Calculated properties

Measurements on unstrained Ag5Zn8 (cubic, I-43m) find a = 9.349 Å. According to PBEsol, cubic Ag5Zn8 in I-43m (-1.5% [111] uniaxial strain) has a unit cell dimension a of 9.217 angstrom, a ρ_calc of 9.014 g/cm^3, a ⟨d_NN⟩ of 2.620 angstrom, a shortest Zn nearest-neighbour distance of 2.579 angstrom, a maximum distance from Zn to its first-shell neighbors of 2.941 angstrom and a mean lateral strain ε_lat of 0.585 %. At the PBEsol level, rhombohedral Sc2MgO4 in R3m (at a pressure of 10 GPa) shows a unit cell dimension a of 3.335 angstrom, a c lattice constant of 24.79 angstrom, a ρ_calc of 3.718 g/cm^3, a ⟨d_NN⟩ of 1.973 angstrom, a shortest O nearest-neighbour distance of 1.934 angstrom and a maximum distance from O to its first-shell neighbors of 2.181 angstrom. At the PBE level, Ba2ZrSnO6 in Fm-3m (+0.75% uniaxial strain along [111]) shows a unit cell dimension a of 8.417 angstrom, a ρ_calc of 6.468 g/cm^3, a ⟨d_NN⟩ of 2.275 angstrom, a shortest Ba nearest-neighbour distance of 2.966 angstrom, a maximum distance from Ba to its first-shell neighbors of 2.987 angstrom and a mean lateral strain ε_lat of -0.188 %. As measured, HgTe (F-43m) has a density of 8.2 g/cm³ (300 K). At the PBEsol level, cinnabar HgTe in P3121 shows a unit cell dimension a of 4.506 angstrom, a c lattice constant of 10.16 angstrom, a ρ_calc of 9.149 g/cm^3 and a ⟨d_NN⟩ of 2.744 angstrom. As measured, Se (hexagonal, P3121) has a density of 4.8 g/cm³ (300 K). According to PBE+D3(BJ), cubic selenium in Pm-3m (Pm-3m starting model) has a unit cell dimension a of 2.791 angstrom, a ρ_calc of 6.029 g/cm^3, a ⟨d_NN⟩ of 2.791 angstrom and a closest interatomic contact involving selenium of 2.791 angstrom. According to PBEsol, ZrTiMo4N6 in P-3m1 (+1.5% biaxial strain in the (0001) plane) has a unit cell dimension a of 2.907 angstrom, a c lattice constant of 16.87 angstrom, a ρ_calc of 8.163 g/cm^3, a ⟨d_NN⟩ of 2.169 angstrom, a shortest Ti nearest-neighbour distance of 2.136 angstrom and a maximum distance from Ti to its first-shell neighbors of 2.136 angstrom. At the PBE level, monoclinic ordered Zr0.25Ti0.75Si in Cc ((001) plane strained biaxially by +1.5%) shows a unit cell dimension a of 7.483 angstrom, a b lattice parameter of 13.55 angstrom, a c lattice constant of 6.292 angstrom, a ρ_calc of 4.496 g/cm^3, a ⟨d_NN⟩ of 2.516 angstrom and a shortest Ti nearest-neighbour distance of 2.595 angstrom. According to r²SCAN, monoclinic ordered AlP0.5As0.5 in Cm has a unit cell dimension a of 17.17 angstrom, a b lattice parameter of 3.941 angstrom, a c lattice constant of 7.886 angstrom, a ρ_calc of 3.067 g/cm^3, a ⟨d_NN⟩ of 2.399 angstrom and an angle β between the conventional lattice vectors a and c of 103.3 °.